{"formula": "Mg3MoO6", "sg": "R3, #146", "xc": "DFT-r2SCAN", "highest longitudinal piezoelectric constant e [C/m2]": 1.58, "maximum d33 over all directions [pC/N]": 10.2, "largest shear piezoelectric strain coefficient [pC/N]": 19.4, "magnitude of the hydrostatic piezoelectric coefficient dh [pC/N]": 5.3, "maximum longitudinal piezoelectric voltage coefficient [mV m/N]": 59.9, "maximum thickness-mode electromechanical coupling coefficient k_t² [%]": 6.2}
{"formula": "Hf2NiRuSb2", "sg": "I-42d", "xc": "DFT-r2SCAN", "highest longitudinal piezoelectric constant e [C/m2]": 0.31, "maximum d33 over all directions [pC/N]": 2.1, "largest shear piezoelectric strain coefficient [pC/N]": 3.7, "magnitude of the hydrostatic piezoelectric coefficient dh [pC/N]": 0.0, "maximum longitudinal piezoelectric voltage coefficient [mV m/N]": 9.8, "maximum thickness-mode electromechanical coupling coefficient k_t² [%]": 0.2}
{"formula": "AgInSiSe4", "sg": "I-4", "xc": "r2SCAN+rVV10 and r2SCAN", "highest longitudinal piezoelectric constant e [C/m2]": 0.22, "maximum d33 over all directions [pC/N]": 4.4, "largest shear piezoelectric strain coefficient [pC/N]": 8.9, "magnitude of the hydrostatic piezoelectric coefficient dh [pC/N]": 0.0, "maximum longitudinal piezoelectric voltage coefficient [mV m/N]": 49.0, "maximum thickness-mode electromechanical coupling coefficient k_t² [%]": 0.7}
{"formula": "Zr2Pt2GaBi", "sg": "I-42d, #122", "xc": "DFT-r2SCAN", "highest longitudinal piezoelectric constant e [C/m2]": 0.07, "maximum d33 over all directions [pC/N]": 0.5, "largest shear piezoelectric strain coefficient [pC/N]": 1.3, "magnitude of the hydrostatic piezoelectric coefficient dh [pC/N]": 0.0, "maximum longitudinal piezoelectric voltage coefficient [mV m/N]": 2.7, "maximum thickness-mode electromechanical coupling coefficient k_t² [%]": 0.0}
{"formula": "HgCdTe2", "sg": "I-42d", "xc": "r2SCAN+rVV10 and r2SCAN", "highest longitudinal piezoelectric constant e [C/m2]": 0.09, "maximum d33 over all directions [pC/N]": 2.4, "largest shear piezoelectric strain coefficient [pC/N]": 4.2, "magnitude of the hydrostatic piezoelectric coefficient dh [pC/N]": 0.0, "maximum longitudinal piezoelectric voltage coefficient [mV m/N]": 16.5, "maximum thickness-mode electromechanical coupling coefficient k_t² [%]": 0.1}
{"formula": "GeP2Se6", "sg": "R3, #146", "xc": "r2SCAN+rVV10 and r2SCAN", "highest longitudinal piezoelectric constant e [C/m2]": 0.19, "maximum d33 over all directions [pC/N]": 5.6, "largest shear piezoelectric strain coefficient [pC/N]": 11.7, "magnitude of the hydrostatic piezoelectric coefficient dh [pC/N]": 0.9, "maximum longitudinal piezoelectric voltage coefficient [mV m/N]": 42.6, "maximum thickness-mode electromechanical coupling coefficient k_t² [%]": 0.3}
{"formula": "Ca2LaNbO6", "sg": "R3, #146", "xc": "DFT-r2SCAN", "highest longitudinal piezoelectric constant e [C/m2]": 1.16, "maximum d33 over all directions [pC/N]": 10.9, "largest shear piezoelectric strain coefficient [pC/N]": 21.9, "magnitude of the hydrostatic piezoelectric coefficient dh [pC/N]": 5.0, "maximum longitudinal piezoelectric voltage coefficient [mV m/N]": 53.8, "maximum thickness-mode electromechanical coupling coefficient k_t² [%]": 3.6}
{"formula": "BeSnN2", "sg": "Pna2_1, #33", "xc": "DFT-r2SCAN", "highest longitudinal piezoelectric constant e [C/m2]": 0.93, "maximum d33 over all directions [pC/N]": 3.6, "largest shear piezoelectric strain coefficient [pC/N]": 4.7, "magnitude of the hydrostatic piezoelectric coefficient dh [pC/N]": 0.2, "maximum longitudinal piezoelectric voltage coefficient [mV m/N]": 31.0, "maximum thickness-mode electromechanical coupling coefficient k_t² [%]": 2.2}
{"formula": "Nd3CuSnS7", "sg": "P6_3, #173", "xc": "DFT-r2SCAN", "highest longitudinal piezoelectric constant e [C/m2]": 1.36, "maximum d33 over all directions [pC/N]": 84.8, "largest shear piezoelectric strain coefficient [pC/N]": 89.6, "magnitude of the hydrostatic piezoelectric coefficient dh [pC/N]": 24.0, "maximum longitudinal piezoelectric voltage coefficient [mV m/N]": 318, "maximum thickness-mode electromechanical coupling coefficient k_t² [%]": 20.7}
{"formula": "zinc aluminum telluride (ZnAl2Te4)", "sg": "P-42m, #111", "xc": "r2SCAN+rVV10 and r2SCAN", "highest longitudinal piezoelectric constant e [C/m2]": 0.08, "maximum d33 over all directions [pC/N]": 1.2, "largest shear piezoelectric strain coefficient [pC/N]": 2.2, "magnitude of the hydrostatic piezoelectric coefficient dh [pC/N]": 0.0, "maximum longitudinal piezoelectric voltage coefficient [mV m/N]": 14.1, "maximum thickness-mode electromechanical coupling coefficient k_t² [%]": 0.1}
{"formula": "BaAlSi5O2N7", "sg": "P1, #1", "xc": "DFT-r2SCAN", "highest longitudinal piezoelectric constant e [C/m2]": 0.99, "maximum d33 over all directions [pC/N]": 5.5, "largest shear piezoelectric strain coefficient [pC/N]": 12.0, "magnitude of the hydrostatic piezoelectric coefficient dh [pC/N]": 3.5, "maximum longitudinal piezoelectric voltage coefficient [mV m/N]": 43.0, "maximum thickness-mode electromechanical coupling coefficient k_t² [%]": 3.0}
{"formula": "BiNiTaO6", "sg": "P4_2nm, #102", "xc": "r2SCAN+U and HSE06", "highest longitudinal piezoelectric constant e [C/m2]": 0.83, "maximum d33 over all directions [pC/N]": 4.6, "largest shear piezoelectric strain coefficient [pC/N]": 10.3, "magnitude of the hydrostatic piezoelectric coefficient dh [pC/N]": 3.0, "maximum longitudinal piezoelectric voltage coefficient [mV m/N]": 22.4, "maximum thickness-mode electromechanical coupling coefficient k_t² [%]": 1.3}
{"formula": "Al5Sb3Te3", "sg": "Pmm2, #25", "xc": "r2SCAN+rVV10 and r2SCAN", "highest longitudinal piezoelectric constant e [C/m2]": 0.12, "maximum d33 over all directions [pC/N]": 1.8, "largest shear piezoelectric strain coefficient [pC/N]": 4.2, "magnitude of the hydrostatic piezoelectric coefficient dh [pC/N]": 1.4, "maximum longitudinal piezoelectric voltage coefficient [mV m/N]": 19.6, "maximum thickness-mode electromechanical coupling coefficient k_t² [%]": 0.2}
{"formula": "HgCd2SeS2", "sg": "Cmc2_1, #36", "xc": "r2SCAN+rVV10 and r2SCAN", "highest longitudinal piezoelectric constant e [C/m2]": 0.43, "maximum d33 over all directions [pC/N]": 9.6, "largest shear piezoelectric strain coefficient [pC/N]": 20.0, "magnitude of the hydrostatic piezoelectric coefficient dh [pC/N]": 0.5, "maximum longitudinal piezoelectric voltage coefficient [mV m/N]": 78.0, "maximum thickness-mode electromechanical coupling coefficient k_t² [%]": 1.7}
{"formula": "Nd3TaO7", "sg": "C2221", "xc": "DFT-r2SCAN", "highest longitudinal piezoelectric constant e [C/m2]": 0.15, "maximum d33 over all directions [pC/N]": 0.9, "largest shear piezoelectric strain coefficient [pC/N]": 3.3, "magnitude of the hydrostatic piezoelectric coefficient dh [pC/N]": 0.0, "maximum longitudinal piezoelectric voltage coefficient [mV m/N]": 4.1, "maximum thickness-mode electromechanical coupling coefficient k_t² [%]": 0.0}
{"formula": "Ag2GaBO4", "sg": "I-4, #82", "xc": "DFT-r2SCAN", "highest longitudinal piezoelectric constant e [C/m2]": 0.38, "maximum d33 over all directions [pC/N]": 4.9, "largest shear piezoelectric strain coefficient [pC/N]": 12.7, "magnitude of the hydrostatic piezoelectric coefficient dh [pC/N]": 0.0, "maximum longitudinal piezoelectric voltage coefficient [mV m/N]": 48.0, "maximum thickness-mode electromechanical coupling coefficient k_t² [%]": 0.7}
{"formula": "Sr3Cr2HfO9", "sg": "C2", "xc": "r2SCAN+U and HSE06", "highest longitudinal piezoelectric constant e [C/m2]": 1.07, "maximum d33 over all directions [pC/N]": 3.7, "largest shear piezoelectric strain coefficient [pC/N]": 4.8, "magnitude of the hydrostatic piezoelectric coefficient dh [pC/N]": 2.7, "maximum longitudinal piezoelectric voltage coefficient [mV m/N]": 12.5, "maximum thickness-mode electromechanical coupling coefficient k_t² [%]": 1.2}
{"formula": "Sr5OS4", "sg": "I4, #79", "xc": "r2SCAN+rVV10 and r2SCAN", "highest longitudinal piezoelectric constant e [C/m2]": 0.56, "maximum d33 over all directions [pC/N]": 5.4, "largest shear piezoelectric strain coefficient [pC/N]": 4.9, "magnitude of the hydrostatic piezoelectric coefficient dh [pC/N]": 3.4, "maximum longitudinal piezoelectric voltage coefficient [mV m/N]": 56.2, "maximum thickness-mode electromechanical coupling coefficient k_t² [%]": 2.9}
{"formula": "hexagonal lanthanum(III) phosphate", "xc": "DFT-r2SCAN", "highest longitudinal piezoelectric constant e [C/m2]": 0.00, "maximum d33 over all directions [pC/N]": 0.0, "largest shear piezoelectric strain coefficient [pC/N]": 0.3, "magnitude of the hydrostatic piezoelectric coefficient dh [pC/N]": 0.0, "maximum longitudinal piezoelectric voltage coefficient [mV m/N]": 0.0, "maximum thickness-mode electromechanical coupling coefficient k_t² [%]": 0.0}
{"formula": "Ag3SF", "sg": "R3, #146", "xc": "DFT-r2SCAN", "highest longitudinal piezoelectric constant e [C/m2]": 0.91, "maximum d33 over all directions [pC/N]": 28.7, "largest shear piezoelectric strain coefficient [pC/N]": 55.7, "maximum longitudinal piezoelectric voltage coefficient [mV m/N]": 239, "maximum thickness-mode electromechanical coupling coefficient k_t² [%]": 10.6, "maximum thickness-shear electromechanical coupling coefficient k² [%]": 13.7}
{"formula": "Rb2ThF6", "sg": "P-62m, #189", "xc": "DFT-r2SCAN", "highest longitudinal piezoelectric constant e [C/m2]": 0.20, "maximum d33 over all directions [pC/N]": 6.0, "largest shear piezoelectric strain coefficient [pC/N]": 12.0, "magnitude of the hydrostatic piezoelectric coefficient dh [pC/N]": 0.0, "maximum longitudinal piezoelectric voltage coefficient [mV m/N]": 110, "maximum thickness-mode electromechanical coupling coefficient k_t² [%]": 1.1}
{"formula": "Mg2CoF6", "sg": "R3, #146", "xc": "r2SCAN+U and HSE06", "highest longitudinal piezoelectric constant e [C/m2]": 0.10, "maximum d33 over all directions [pC/N]": 1.6, "largest shear piezoelectric strain coefficient [pC/N]": 4.2, "magnitude of the hydrostatic piezoelectric coefficient dh [pC/N]": 0.4, "maximum longitudinal piezoelectric voltage coefficient [mV m/N]": 38.7, "maximum thickness-mode electromechanical coupling coefficient k_t² [%]": 0.2}
{"formula": "BaAg2HfS4", "sg": "I222, #23", "xc": "r2SCAN+rVV10 and r2SCAN", "highest longitudinal piezoelectric constant e [C/m2]": 0.19, "maximum d33 over all directions [pC/N]": 8.4, "largest shear piezoelectric strain coefficient [pC/N]": 27.3, "magnitude of the hydrostatic piezoelectric coefficient dh [pC/N]": 0.0, "maximum longitudinal piezoelectric voltage coefficient [mV m/N]": 77.1, "maximum thickness-mode electromechanical coupling coefficient k_t² [%]": 0.5}
{"formula": "copper indium selenide (CuInSe2)", "sg": "I-42m, #121", "xc": "r2SCAN+rVV10 and r2SCAN", "highest longitudinal piezoelectric constant e [C/m2]": 0.01, "magnitude of the hydrostatic piezoelectric coefficient dh [pC/N]": 0.0, "maximum thickness-mode electromechanical coupling coefficient k_t² [%]": 0.0, "maximum thickness-shear electromechanical coupling coefficient k² [%]": 0.2, "maximum effective transverse piezoelectric coefficient e31,f [C/m2]": 0.05, "energy-harvesting figure of merit FOM_max [GPa]": 0.03}